DFT results

Crystal & Symmetry & Theory & Result \\
\hline
tetragonal RbSrBrCl2 & P4/mbm, tetragonal & r²SCAN+rVV10 & E_form -2.51 eV/atom \\
NdPb4Sb4 & P-3m1 & r²SCAN+rVV10 & cell volume per atom 32.9 Å^3/atom \\
orthorhombic ordered Ba0.5Sr0.5I2 & Pmc21, orthorhombic & r²SCAN+rVV10 & E_form -2.01 eV/atom \\
KLuP2S6 & P312 & r2SCAN & magnetic moment 0.00 Bohr magnetons per atom \\
orthorhombic Ba3(ClO4)2Cl4 & Imm2, orthorhombic & r2SCAN & magnetic moment 0.00 Bohr magnetons per atom \\
D022 VNi3 & - & r²SCAN with the coupling to phonons & γ (r2SCAN) 6.07 mJ/(mol K²) \\
tetragonal MgZrN2 & I41/amd, tetragonal & HSE06 & theoretical Eg (direct) 1.60 eV \\
LiCoGe & P4/nmm & PBE & crystal density 5.16 g/cc; decomposition energy (negative if stable) -36 meV per atom; atomization energy per atom 3.76 eV/atom; Fermi-level density of states 0.30 per eV per atom \\